First-principles data

formula	system	functional	remark	result
free-standing (010) slab of monoclinic (P21/c) ZrO2 with 5 cation layers	bare	r2SCAN+rVV10	not checked against measurements; it may have no barrier to the lower form; only metastable	spacing between cation layers 1 and 2 (counted from the face with the higher vacuum level) 2.410 Å; spacing between cation layers 2 and 3 (counted from the face with the higher vacuum level) 2.661 Å; spacing between cation layers 3 and 4 (counted from the face with the higher vacuum level) 2.620 Å; spacing between cation layers 4 and 5 (counted from the face with the higher vacuum level) 2.626 Å
freestanding (011)-oriented HfO2 thin film 8 cation layers thick, cut from the ferroelectric orthorhombic Pca2_1 phase	polar axis c, in-plane lattice relaxed, with areas as cut, bare, faces named by its polarization as cut	r2SCAN+rVV10	not checked against measurements; the film left that phase as it relaxed, and what it became depends on the search	spacing between cation layers 1 and 2 (counted from the polarization's positive face) 1.090 Å; spacing between cation layers 2 and 3 (counted from the polarization's positive face) 2.596 Å; spacing between cation layers 3 and 4 (counted from the polarization's positive face) 1.212 Å; spacing between cation layers 4 and 5 (counted from the polarization's positive face) 2.530 Å; spacing between cation layers 5 and 6 (counted from the polarization's positive face) 1.212 Å; spacing between cation layers 6 and 7 (counted from the polarization's positive face) 2.597 Å
free-standing brookite TiO2(210) slab with 4 cation layers	indexed on a 9.2 × 5.4 × 5.1 Å cell, bare	r2SCAN+rVV10	not checked against measurements	spacing between cation layers 1 and 2 (counted from the surface, mean of both faces) 3.492 Å; spacing between cation layers 2 and 3 (counted from the surface, mean of both faces) 3.476 Å
free-standing (010) slab of monoclinic (P21/c) Hf0.5Zr0.5O2 with 12 cation layers	Hf and Zr in alternate planes, bare	r2SCAN+rVV10	not checked against measurements	spacing between cation layers 1 and 2 (counted from the face with the higher vacuum level) 2.395 Å; spacing between cation layers 2 and 3 (counted from the face with the higher vacuum level) 2.647 Å; spacing between cation layers 3 and 4 (counted from the face with the higher vacuum level) 2.594 Å; spacing between cation layers 4 and 5 (counted from the face with the higher vacuum level) 2.611 Å; spacing between cation layers 5 and 6 (counted from the face with the higher vacuum level) 2.604 Å; spacing between cation layers 6 and 7 (counted from the face with the higher vacuum level) 2.606 Å
free-standing rutile (P42/mnm) SnO2(101) slab with 6 cation layers	at +2% biaxial strain, bare	r2SCAN+rVV10	not checked against measurements	spacing between cation layers 1 and 2 (counted from the surface, mean of both faces) 2.563 Å; spacing between cation layers 2 and 3 (counted from the surface, mean of both faces) 2.625 Å; spacing between cation layers 3 and 4 (counted from the surface, mean of both faces) 2.606 Å
wurtzite GaN (11-20) slab model (space group P63mc, 7 cation layers, no substrate)	bare	r2SCAN+rVV10	not checked against measurements	spacing between cation layers 1 and 2 (counted from the surface, mean of both faces) 1.337 Å; spacing between cation layers 2 and 3 (counted from the surface, mean of both faces) 1.655 Å; spacing between cation layers 3 and 4 (counted from the surface, mean of both faces) 1.579 Å
free-standing α-Ga2O3(01-12) thin film (corundum, R-3c, 8 cation layers)	indexed on a 5.0 × 5.0 × 13.4 Å cell, bare	r2SCAN+rVV10	not checked against measurements	spacing between cation layers 1 and 2 (counted from the surface, mean of both faces) 1.376 Å; spacing between cation layers 2 and 3 (counted from the surface, mean of both faces) 2.169 Å; spacing between cation layers 3 and 4 (counted from the surface, mean of both faces) 1.513 Å; spacing between cation layers 4 and 5 (counted from the surface, mean of both faces) 2.105 Å
freestanding (-201)-oriented film of θ-phase Al2O3 (C2/m, 8 cation layers thick)	indexed on a 11.8 × 2.9 × 5.6 Å cell, bare	r2SCAN+rVV10	not checked against measurements	spacing between cation layers 1 and 2 (counted from the surface, mean of both faces) 1.592 Å; spacing between cation layers 2 and 3 (counted from the surface, mean of both faces) 2.794 Å; spacing between cation layers 3 and 4 (counted from the surface, mean of both faces) 1.728 Å; spacing between cation layers 4 and 5 (counted from the surface, mean of both faces) 2.788 Å